First-principles data

Cs8Na2In2OS7 (P1)
functional: derived from HSE06, and from the study of self-trapping (r²SCAN+rVV10, with the carrier's self-interaction removed), with any spin-orbit correction
computed separation of the self-trapped hole level from the CBM (any SOC correction included in the gap): 2.30 eV